* ScSb3Se4S2 in Pm: r²SCAN-L hole mass (harmonic mean over directions) 0.330 m_e
* CrV3Ta2 in R-3m, No. 166: LDA density of states within about 0.2 eV of the Fermi level 0.721 states/eV per atom